Calculated properties

According to r²SCAN, Fe14CoNi [I4/mmm] (remark: doubtful: it includes the strain energy of another functional's geometry) has an E_form of -0.04 eV per atom.
At the TM level, tetragonal CaZr₂Mo [No. 123] shows an E_form of 0.16 eV per atom.
At the MACE-MPA-0 (machine-learned potential) level, IrCoCu2Al6 [P3m1] shows an E_form of -0.48 eV per atom.
According to PET-OMat-S (machine-learned potential), hexagonal Nb₆FeSb₂ [No. 189] has an E_form of -0.11 eV per atom.
According to PBEsol, MnFeCo16 [C2/m] has an E_form of 0.04 eV per atom.
At the r2SCAN+D3(BJ) level, orthorhombic Al₂NP [No. 51] shows an E_form of -0.76 eV per atom.
At the LDA level, monoclinic Fe₅Al [No. 12] (ferromagnetic order) (remark: doubtful: it includes the strain energy of another functional's geometry) shows an E_form of -0.14 eV per atom.
At the RPA@r2SCAN level, hexagonal PbTe [No. 194] (B4-type starting model) shows an E_form of -0.26 eV per atom. When PbTe (B1, Fm-3m) is measured, the formation enthalpy is -73.2 kJ/mol (298 K).
According to HSE06, rhombohedral MgScS₂ [No. 166] has an E_form of -1.72 eV per atom.
According to HSE06, MgCd2Sn2Se5 [R-3m] has an E_form of -0.66 eV per atom.
According to HSE06+D3(BJ), orthorhombic ordered ZrI₂.₅Cl₀.₅ [No. 38] (remark: doubtful: this method may have relaxed the cell to another structure than the given one) has an E_form of -1.52 eV per atom.
At the r²SCAN level, Ca4P2BrCl [I-4] shows an E_form of -1.55 eV per atom.
At the SCAN+rVV10 level, tetragonal Fe₇Sn [No. 139] (remark: doubtful: it includes the strain energy of another functional's geometry) shows an E_form of 0.00 eV per atom.
According to SevenNet-0 (machine-learned potential), tetragonal La₁₀Ag₈ZnCu [No. 139] has an E_form of -0.26 eV per atom.
At the MACE-MPA-0 (machine-learned potential) level, tetragonal Ta₅Fe [No. 123] shows an E_form of -0.04 eV per atom.
At the PBEsol level, rhombohedral PtNi₃S₆ [No. 155] shows an E_form of -0.38 eV per atom.